Formula, System, Functional, Remark, Nuclear quadrupole coupling constant C_Q of ¹⁷O [MHz], η (EFG)
amorphous InGaZnO₄ quenched at 270 K/ps, "O atom (bonded to 1 In, 1 Ga and 2 Zn; to 1 In, 1 Ga and 1 Zn without the defect; 3.56 Å from the defect) at interstitial H (charge +1; as a hydroxyl; nearest metals Ga at 2.3 Å, Zn at 2.5 Å, Zn at 2.6 Å, Ga at 2.6 Å and Zn at 2.8 Å)", r²SCAN, such values missed their lab check; a learned potential made the glass; includes a lasting rearrangement of the glass, 1.25, 0.48